First-principles data

RhPt5 [P4/mmm, No. 123], +4.5% equibiaxial strain in (001), other strain components zero by r2SCAN meta-GGA -> computed band gap 0.0 eV